Simulation summary

Task: estimate the r2SCAN result for FeIO6Rb in P312, #149 (remark: doubtful).
Answer: mean electron effective mass 6.64 m_e

Q: What does optPBE-vdW give for KHBr2 in P63/mmc?
A: The mean electron effective mass is 0.44 m_e.

Q: What does HSE06+D3 give for a sheet of stannic sulfide in R-3m, #166 (layer count 3)?
A: The mean electron effective mass is 0.37 m_e.

Q: What does r2SCAN give for Ba3CaSeTe3 in Amm2, #38 (remark: doubtful)?
A: The mean electron effective mass is 0.39 m_e.

Q: What does r2SCAN give for Ca3HfN6Sn2 in C2/m, #12?
A: The mean electron effective mass is 0.26 m_e.

Q: What does HSE06 give for Cl2INa in P63/mmc, #194?
A: The mean electron effective mass is 0.58 m_e.

Q: What does rev-vdW-DF2 give for In4TeSe2S in Pm (remark: doubtful: the gap is so narrow that the bands may be inverted)?
A: The mean electron effective mass is 0.07 m_e.

Task: estimate the LDA result for CdMg2O4Zn in Cm, #8.
Answer: mean electron effective mass 0.22 m_e

Task: estimate the PBEsol result for CsVCl6 in F-43m.
Answer: mean electron effective mass 2.25 m_e

Task: estimate the WC result for BeS2Zn in Pmn21, #31.
Answer: mean electron effective mass 0.39 m_e

Q: What does r2SCAN give for BaCs2S4Sn2 in C2/m, #12?
A: The mean electron effective mass is 0.42 m_e.

Q: What does PBEsol+D3 give for BaBrN3 in P21/m, #11?
A: The mean electron effective mass is 0.95 m_e.

Q: What does mBEEF give for a sheet of Hf3S5Se3Ti in Cm, #8 (layer count 2)?
A: The mean electron effective mass is 0.59 m_e.

Q: What does r2SCAN give for BrCl4ITeTl2 in I4, #79?
A: The mean electron effective mass is 0.83 m_e.

Task: estimate the BEEF-vdW result for ZrSn2PtSe8 in C2.
Answer: mean electron effective mass 0.73 m_e

Q: What does r2SCAN+SOC give for AlRbS2 in Ama2, #40?
A: The mean electron effective mass is 0.39 m_e.

Q: What does r2SCAN+D3(BJ) give for a sheet of AsSe2 in C2 (1 layer)?
A: The mean electron effective mass is 0.81 m_e.

Q: What does LDA give for a sheet of F2H2Sn in P21, #4 (1 layer thick) (remark: doubtful)?
A: The mean electron effective mass is 0.90 m_e.

Task: estimate the PBEsol result for Al2As5Ga4P in C222, #21.
Answer: mean electron effective mass 0.07 m_e

Task: estimate the PBEsol result for Br4Cl2KMgSb in C2, #5 (remark: doubtful).
Answer: mean electron effective mass 1.02 m_e

Q: What does HSE06+D3(BJ) give for a sheet of CuSe2Cl in P21/c (5 layers)?
A: The mean electron effective mass is 0.97 m_e.

Q: What does GLLB-SC give for KNbO3 in Amm2?
A: The mean electron effective mass is 0.65 m_e.

Q: What does r2SCAN+D4 give for AuCs2CuI6 in I4/mmm, #139?
A: The mean electron effective mass is 0.63 m_e.

Q: What does r2SCAN give for Sr-åkermanite (Sr2MgSi2O7) in P-421m?
A: The mean electron effective mass is 0.46 m_e.